V_O+2H near the interface of a-SiO2 on a-InGaZnO4 (model 2) (1.2 Å from interface 1 on the amorphous InGaZnO4 side) was studied in hybrid DFT (HSE06) (remark: one site in one model; shallow levels aren't counted; the passivant doesn't stay bonded at the defect; the defect moves or rebonds away from this site), where its charge state stable throughout the band gap of amorphous InGaZnO4 equals 4 e.
Within hybrid DFT (HSE06), an O vacancy with added 2 F near the interface of amorphous Al2O3 on amorphous InGaZnO4 (5.1 Å into the amorphous Al2O3 from interface 2) (remark: one site in one model; shallow levels aren't counted) is found to have a charge state stable throughout the band gap of amorphous InGaZnO4 of 0.00 e.